Calculated properties

Calculations on gold substituting for rhodium in Rh1 V7 in Im-3m (1 of 4 replaced) with DFT (r2SCAN) yield a lattice constant a of 5.969 Å, a mean distance from the doped site to its 8 nearest neighbours of 2.655 Å and a change in volume per atom of 0.854 %.

With DFT (r2SCAN), we obtain for Co4 Hf3 Si4 in Immm a lattice constant a of 3.733 Å, a lattice constant b of 6.404 Å, a lattice constant c of 12.52 Å, a density of 9.803 g/cm³, a mean distance to the nearest neighbour of 2.414 Å and a mean distance from Hf to its 6 nearest neighbours of 2.722 Å.

With DFT (r2SCAN), we obtain for Ga4 Ge1 Sb2 Te1 in I-42m a lattice constant a of 6.059 Å and a lattice constant c of 12.08 Å.

Calculations on titanium substituting for bismuth in Bi1 Cd2 O6 Y1 in R3 (1 of 4 replaced) with DFT (r2SCAN) yield a lattice constant a of 5.648 Å, a lattice constant c of 14.82 Å, a mean distance from the doped site to its 6 nearest neighbours of 2.004 Å and a change in volume per atom of -1.820 %.